DFT results

r2SCAN+U predicts that Co2 F7 K3 (space group No. 5) has a root-mean-square displacement of fluorine atoms along a at 298 K of 0.122 Å, an rms displacement of F along the b axis at 298 K of 0.129 Å and a 298 K rms displacement ⟨u_c²⟩^(1/2) of fluorine atoms of 0.129 Å.
r²SCAN predicts that Ba3Y2Cu2PtO10 (space group C2/m) has a root-mean-square displacement of barium atoms along a at 298 K of 0.075 Å, an rms displacement of Ba along the b axis at 298 K of 0.081 Å, a 298 K rms displacement ⟨u_c²⟩^(1/2) of barium atoms of 0.101 Å, a root-mean-square displacement of yttrium atoms along a at 298 K of 0.067 Å, an rms displacement of Y along the b axis at 298 K of 0.065 Å and a 298 K rms displacement ⟨u_c²⟩^(1/2) of yttrium atoms of 0.066 Å.
r2SCAN+rVV10 predicts that Ca3 Ge1 Se4 (space group No. 25) has a root-mean-square displacement of calcium atoms along a at 298 K of 0.095 Å, an rms displacement of Ca along the b axis at 298 K of 0.098 Å, a 298 K rms displacement ⟨u_c²⟩^(1/2) of calcium atoms of 0.097 Å, a root-mean-square displacement of germanium atoms along a at 298 K of 0.129 Å, an rms displacement of Ge along the b axis at 298 K of 0.167 Å and a 298 K rms displacement ⟨u_c²⟩^(1/2) of germanium atoms of 0.114 Å.
r²SCAN predicts that C5 N3 Zr8 (space group No. 166) has a 298 K rms displacement ⟨u_c²⟩^(1/2) of zirconium atoms of 0.051 Å, a √⟨u_⊥c²⟩ of Zr at 298 K of 0.052 Å, a 298 K rms displacement ⟨u_c²⟩^(1/2) of carbon atoms of 0.060 Å, a √⟨u_⊥c²⟩ of C at 298 K of 0.060 Å, a 298 K rms displacement ⟨u_c²⟩^(1/2) of nitrogen atoms of 0.062 Å and a √⟨u_⊥c²⟩ of N at 298 K of 0.063 Å.
r²SCAN gives Sr2Al6O11 (space group Pnnm) a root-mean-square displacement of strontium atoms along a at 298 K of 0.097 Å, an rms displacement of Sr along the b axis at 298 K of 0.080 Å, a 298 K rms displacement ⟨u_c²⟩^(1/2) of strontium atoms of 0.099 Å, a root-mean-square displacement of aluminum atoms along a at 298 K of 0.063 Å, an rms displacement of Al along the b axis at 298 K of 0.067 Å and a 298 K rms displacement ⟨u_c²⟩^(1/2) of aluminum atoms of 0.061 Å.
r2SCAN+rVV10 gives NaSrAs (space group P-62m) a 298 K rms displacement ⟨u_c²⟩^(1/2) of sodium atoms of 0.118 Å, a √⟨u_⊥c²⟩ of Na at 298 K of 0.123 Å, a 298 K rms displacement ⟨u_c²⟩^(1/2) of strontium atoms of 0.105 Å, a √⟨u_⊥c²⟩ of Sr at 298 K of 0.104 Å, a 298 K rms displacement ⟨u_c²⟩^(1/2) of arsenic atoms of 0.093 Å and a √⟨u_⊥c²⟩ of As at 298 K of 0.100 Å.
r²SCAN gives Cr3 Cu2 Hf1 Se8 (space group No. 166) a 298 K rms displacement ⟨u_c²⟩^(1/2) of copper atoms of 0.100 Å, a √⟨u_⊥c²⟩ of Cu at 298 K of 0.106 Å, a 298 K rms displacement ⟨u_c²⟩^(1/2) of chromium atoms of 0.088 Å, a √⟨u_⊥c²⟩ of Cr at 298 K of 0.085 Å, a 298 K rms displacement ⟨u_c²⟩^(1/2) of hafnium atoms of 0.107 Å and a √⟨u_⊥c²⟩ of Hf at 298 K of 0.102 Å.
r²SCAN predicts that Ca2GeO4 (dicalcium germanate) (space group No. 14) has a root-mean-square displacement of oxygen atoms along a at 298 K of 0.099 Å, an rms displacement of O along the b axis at 298 K of 0.098 Å and a 298 K rms displacement ⟨u_c²⟩^(1/2) of oxygen atoms of 0.104 Å.
r²SCAN gives tetragonal BaNi2As2 a 298 K rms displacement ⟨u_c²⟩^(1/2) of barium atoms of 0.107 Å, a √⟨u_⊥c²⟩ of Ba at 298 K of 0.101 Å, a 298 K rms displacement ⟨u_c²⟩^(1/2) of nickel atoms of 0.108 Å, a √⟨u_⊥c²⟩ of Ni at 298 K of 0.123 Å, a 298 K rms displacement ⟨u_c²⟩^(1/2) of arsenic atoms of 0.113 Å and a √⟨u_⊥c²⟩ of As at 298 K of 0.105 Å.
r²SCAN predicts that Sr2MgOsO6 (space group I4/m) has a 298 K rms displacement ⟨u_c²⟩^(1/2) of oxygen atoms of 0.101 Å and a √⟨u_⊥c²⟩ of O at 298 K of 0.096 Å.
r²SCAN predicts that BaSrAg2Te2F2 (space group P4mm) has a 298 K rms displacement ⟨u_c²⟩^(1/2) of tellurium atoms of 0.122 Å, a √⟨u_⊥c²⟩ of Te at 298 K of 0.110 Å, a 298 K rms displacement ⟨u_c²⟩^(1/2) of fluorine atoms of 0.122 Å and a √⟨u_⊥c²⟩ of F at 298 K of 0.116 Å.
r2SCAN+U gives Ba2 Co1 O6 Ru1 (space group No. 12) a root-mean-square displacement of barium atoms along a at 298 K of 0.078 Å, an rms displacement of Ba along the b axis at 298 K of 0.080 Å, a 298 K rms displacement ⟨u_c²⟩^(1/2) of barium atoms of 0.091 Å, a root-mean-square displacement of cobalt atoms along a at 298 K of 0.063 Å, an rms displacement of Co along the b axis at 298 K of 0.068 Å and a 298 K rms displacement ⟨u_c²⟩^(1/2) of cobalt atoms of 0.066 Å.
r²SCAN predicts that Ga1 Li1 O6 Se2 (space group No. 122) has a 298 K rms displacement ⟨u_c²⟩^(1/2) of oxygen atoms of 0.097 Å and a √⟨u_⊥c²⟩ of O at 298 K of 0.109 Å.
r²SCAN gives K5Pr4Si4O16F (space group I-4) a 298 K rms displacement ⟨u_c²⟩^(1/2) of potassium atoms of 0.103 Å, a √⟨u_⊥c²⟩ of K at 298 K of 0.097 Å, a 298 K rms displacement ⟨u_c²⟩^(1/2) of praseodymium atoms of 0.076 Å, a √⟨u_⊥c²⟩ of Pr at 298 K of 0.069 Å, a 298 K rms displacement ⟨u_c²⟩^(1/2) of silicon atoms of 0.064 Å and a √⟨u_⊥c²⟩ of Si at 298 K of 0.070 Å.
r²SCAN gives Bi2 I1 La1 O4 (space group No. 123) a 298 K rms displacement ⟨u_c²⟩^(1/2) of lanthanum atoms of 0.095 Å, a √⟨u_⊥c²⟩ of La at 298 K of 0.071 Å, a 298 K rms displacement ⟨u_c²⟩^(1/2) of bismuth atoms of 0.084 Å, a √⟨u_⊥c²⟩ of Bi at 298 K of 0.081 Å, a 298 K rms displacement ⟨u_c²⟩^(1/2) of oxygen atoms of 0.102 Å and a √⟨u_⊥c²⟩ of O at 298 K of 0.084 Å.
r²SCAN gives Bi1 Cu1 S4 Sn1 (space group No. 74) a root-mean-square displacement of tin atoms along a at 298 K of 0.112 Å, an rms displacement of Sn along the b axis at 298 K of 0.096 Å, a 298 K rms displacement ⟨u_c²⟩^(1/2) of tin atoms of 0.100 Å, a root-mean-square displacement of sulfur atoms along a at 298 K of 0.104 Å, an rms displacement of S along the b axis at 298 K of 0.097 Å and a 298 K rms displacement ⟨u_c²⟩^(1/2) of sulfur atoms of 0.101 Å.
r²SCAN predicts that Ge3 Si1 Ti2 (space group No. 20) has a root-mean-square displacement of titanium atoms along a at 298 K of 0.060 Å, an rms displacement of Ti along the b axis at 298 K of 0.066 Å, a 298 K rms displacement ⟨u_c²⟩^(1/2) of titanium atoms of 0.059 Å, a root-mean-square displacement of germanium atoms along a at 298 K of 0.074 Å, an rms displacement of Ge along the b axis at 298 K of 0.079 Å and a 298 K rms displacement ⟨u_c²⟩^(1/2) of germanium atoms of 0.067 Å.
r2SCAN+rVV10 gives HI (hydrogen iodide) (space group No. 15) a root-mean-square displacement of hydrogen atoms along a at 298 K of 0.277 Å, an rms displacement of H along the b axis at 298 K of 0.277 Å, a 298 K rms displacement ⟨u_c²⟩^(1/2) of hydrogen atoms of 0.317 Å, a root-mean-square displacement of iodine atoms along a at 298 K of 0.203 Å, an rms displacement of I along the b axis at 298 K of 0.203 Å and a 298 K rms displacement ⟨u_c²⟩^(1/2) of iodine atoms of 0.220 Å.
r²SCAN gives Pb2(C2O4)Cl2 (space group C2/m) a root-mean-square displacement of lead atoms along a at 298 K of 0.130 Å, an rms displacement of Pb along the b axis at 298 K of 0.127 Å, a 298 K rms displacement ⟨u_c²⟩^(1/2) of lead atoms of 0.126 Å, a root-mean-square displacement of carbon atoms along a at 298 K of 0.109 Å, an rms displacement of C along the b axis at 298 K of 0.103 Å and a 298 K rms displacement ⟨u_c²⟩^(1/2) of carbon atoms of 0.101 Å.
r²SCAN predicts that Al1 Ca3 N3 (space group No. 64) has a root-mean-square displacement of calcium atoms along a at 298 K of 0.092 Å, an rms displacement of Ca along the b axis at 298 K of 0.089 Å, a 298 K rms displacement ⟨u_c²⟩^(1/2) of calcium atoms of 0.082 Å, a root-mean-square displacement of aluminum atoms along a at 298 K of 0.070 Å, an rms displacement of Al along the b axis at 298 K of 0.072 Å and a 298 K rms displacement ⟨u_c²⟩^(1/2) of aluminum atoms of 0.073 Å.
r²SCAN gives Mn2Fe(CN)6 (manganous ferrocyanide) (space group No. 162) a 298 K rms displacement ⟨u_c²⟩^(1/2) of nitrogen atoms of 0.111 Å and a √⟨u_⊥c²⟩ of N at 298 K of 0.117 Å.
r²SCAN gives Rb3PO4 (rubidium orthophosphate) (space group No. 62) a root-mean-square displacement of rubidium atoms along a at 298 K of 0.133 Å, an rms displacement of Rb along the b axis at 298 K of 0.133 Å, a 298 K rms displacement ⟨u_c²⟩^(1/2) of rubidium atoms of 0.138 Å, a root-mean-square displacement of phosphorus atoms along a at 298 K of 0.100 Å, an rms displacement of P along the b axis at 298 K of 0.097 Å and a 298 K rms displacement ⟨u_c²⟩^(1/2) of phosphorus atoms of 0.100 Å.
r²SCAN gives CaLaAl3O7 (space group Cmm2) a root-mean-square displacement of calcium atoms along a at 298 K of 0.079 Å, an rms displacement of Ca along the b axis at 298 K of 0.126 Å, a 298 K rms displacement ⟨u_c²⟩^(1/2) of calcium atoms of 0.089 Å, a root-mean-square displacement of lanthanum atoms along a at 298 K of 0.089 Å, an rms displacement of La along the b axis at 298 K of 0.065 Å and a 298 K rms displacement ⟨u_c²⟩^(1/2) of lanthanum atoms of 0.073 Å.
r²SCAN gives CsP4N7 (space group Pnma) a root-mean-square displacement of nitrogen atoms along a at 298 K of 0.074 Å, an rms displacement of N along the b axis at 298 K of 0.069 Å and a 298 K rms displacement ⟨u_c²⟩^(1/2) of nitrogen atoms of 0.070 Å.